DFT results

A Zn atom (bonded to 5 O; 3.24 Å from the defect) at interstitial H (charge -1; as a hydroxyl; nearest metals Ga at 2.4 Å, Ga at 2.5 Å, Ga at 2.7 Å, In at 2.8 Å and Ga at 2.9 Å) in non-crystalline InGaZnO4 was studied in r2SCAN (remark: not checked against measurements; a learned potential made the glass; it may ionize in a larger cell; metals trap two of the electrons, and in HSE06 such forms are almost never as stable as charge +1; without the cell's charged background, about 0.2 eV higher per unit of positive charge; with the core hole its sign may differ), where its initial-state chemical shift of the Zn 1s binding energy from its mean in the defect-free film equals 0.12 eV and its defect-induced initial-state shift in the Zn 1s binding energy of the same atom equals 0.05 eV.